DFT results

Within HLE17, RbAgRuCl6 [P312] is found to have a magnetic moment per atom of 0.22 Bohr magnetons per atom.

Within MACE-MPA-0 (machine-learned potential), Ti3Ni2Cu [P-3m1] is found to have an E_f of -0.25 eV per atom.